Computed values

## WS3 (space group P6/mmm)
PET-MAD-S 1.6 (machine-learned potential) results
remark: doubtful: it includes the strain energy of another functional's geometry
formation enthalpy: -0.15 eV per atom

## Cd₃Y (space group Fm-3m)
SevenNet-0 (machine-learned potential) results
formation enthalpy: -0.30 eV per atom

## F₆InKRb₂ (space group Fm-3m)
LDA results
remark: doubtful: it includes the strain energy of another functional's geometry
formation enthalpy: -3.09 eV per atom

## Bi₂Pb₂Te₅ (space group R3m)
SCAN results
remark: doubtful: it includes the strain energy of another functional's geometry
formation enthalpy: -0.23 eV per atom
experimental value: Bi2Pb2Te5 (P-3m1): formation enthalpy = -225 kJ/mol

## ordered Sn₀.₂Si₀.₈C (space group Imm2)
PBE results
formation enthalpy: -0.01 eV per atom

## ordered HgGaS₀.₅Se₁.₅ (space group P3m1)
LDA results
remark: doubtful: it includes the strain energy of another functional's geometry
formation enthalpy: -0.20 eV per atom

## Cl₆Cs₂LaTl (space group Fm-3m)
PBE results
formation enthalpy: -2.00 eV per atom

## YReRh2Si2 (space group Cmmm)
SCAN results
remark: doubtful: it includes the strain energy of another functional's geometry
formation enthalpy: -0.80 eV per atom

## CuAl2-type NiTa₂
PBEsol results
formation enthalpy: -0.24 eV per atom

## ordered Ga₀.₅Al₀.₅N (space group P3m1)
PBEsol results
formation enthalpy: -1.07 eV per atom

## ordered InP₀.₆Sb₀.₄ (space group I-4m2)
optB88-vdW results
remark: doubtful: it includes the strain energy of another functional's geometry
formation enthalpy: -0.12 eV per atom

## CNb₂O (space group R-3m)
PBE results
remark: doubtful: it includes the strain energy of another functional's geometry
formation enthalpy: -1.18 eV per atom

## CSi11 (space group Cm)
PBEsol results
remark: doubtful: it includes the strain energy of another functional's geometry
formation enthalpy: 0.12 eV per atom

## AuScSe₂ (space group P3m1)
PBEsol results
formation enthalpy: -0.90 eV per atom

## BrNTa (space group P-3m1)
PBE results
remark: doubtful: it includes the strain energy of another functional's geometry
formation enthalpy: -0.62 eV per atom

## Fe₃MnPd₂Pt₂ (space group Pmmm)
PBE results
remark: doubtful: it includes the strain energy of another functional's geometry
formation enthalpy: -0.08 eV per atom